Calculated properties

[r2SCAN+rVV10] LaAsSe (No. 64): λ at the reflectance dip = 420 nm, minimum reflectance of the dip = 33 %